Computed values

Formula; Space group; Case; Functional; Result
Ca2 Nb1 O6 Ti1; P4/mmm; -; r²SCAN; volume per atom 12.2 A^3/atom
MnCoF4; Cmmm; -0.8% uniaxial strain along [100]; GGA-PBEsol; "unit cell dimension a 6.653 angstrom; b-axis lattice constant 6.704 angstrom; c-axis length 3.225 angstrom; density ρ 4.384 g/cm³; mean nearest-neighbor separation 2.024 angstrom; shortest F nearest-neighbour distance 1.985 angstrom"
Cd2 S1 Se1; P3m1; under biaxial strain of +3% in the (11-20) plane; GGA-PBEsol; lowest optical-branch frequency at the BZ center (negative for an imaginary mode) 40.83 cm-1
Li1 O13 V8; P1; -; PBE+U; "unit cell dimension a 6.559 angstrom; b-axis lattice constant 6.621 angstrom; c-axis length 6.638 angstrom"
C1 O4 Sn1; C2; -; MACE-MPA-0+D3(BJ) (machine-learned potential); volume per atom 16.7 A^3/atom
SnSiO4; Cc; +2.4% uniaxial strain along [010], other dimensions held; LAK; effective mass of electrons 0.50 m₀
Re1 S3 Te1 Zr1; P3m1; at the lattice parameters of MoReS3Te; PBE+D3(BJ); "mean nearest-neighbor separation 2.514 angstrom; average of the 6 shortest interatomic distances from the Zr site 2.714 angstrom"
Bi1 Mg14 Si1; Amm2; under biaxial strain of +0.75% in the (001) plane; GGA-PBE; "unit cell dimension a 10.30 angstrom; b-axis lattice constant 6.536 angstrom; c-axis length 10.91 angstrom; density ρ 2.611 g/cm³; mean nearest-neighbor separation 3.108 angstrom; shortest Mg nearest-neighbour distance 3.037 angstrom"